Calculated properties

* α-PbO (space group #129): PBEsol, with HSE06's band energies hole transport relaxation time τh 12 fs, hole mobility μh along the tetragonal, trigonal or hexagonal c axis 18 cm²/Vs, mobility of holes along the most favourable axis, computed using full matrix elements 18 cm²/Vs, thermopower magnitude at a hole density of 10¹⁸ cm⁻³ from the same model 590 uV/K, hole DOS effective mass from the HSE06 band structure 3.97 m₀, electron mobility perpendicular to the c axis in a tetragonal, trigonal or hexagonal crystal 160 cm²/Vs
* Th2CO2 (space group #164), carriers: both: PBEsol, with HSE06's band energies hole transport relaxation time τh 8 fs, thermopower magnitude at a hole density of 10¹⁸ cm⁻³ from the same model 680 uV/K, acoustic-phonon share of the inverse hole mobility 1/μh (nearest 5%) 10 %, hole DOS effective mass from the HSE06 band structure 5.37 m₀, μ_amb 13 cm²/Vs